Computed values

Crystal & Space group & Method & Debye temperature from elastic constants [K] \\
\hline
Co1 Fe3 Ni1 & Cmcm, #63 & PET-OMat-S (machine-learned potential) & 371.0 \\
Ca2 F2 Se1 & I4/mmm, #139 & DFT (PBEsol) & 353.0 \\